DFT results

According to r²SCAN, NbNiGe₂ (#129) has a net spin moment of 0.00 Bohr magnetons per atom.